First-principles data

α-cristobalite SiO2(101) surface with 4.9 single silanol groups per nm², C atom (in C12H34N4Zr; bonded to 3 H and N; C-N 1.45 Å) of reacted Zr(NEtMe)4 (turned into C12H34N4Zr (with H2 from the slab, on O)), coverage 0.61 per nm² | PBEsol ΔSCF on r2SCAN+rVV10 geometries (remark: not checked against measurements; other products may be lower) | C 1s core-level shift (CLS) vs. gas-phase Zr(NEtMe)4 C bonded to 3 H and N, mean of 4 alike atoms 1.16 eV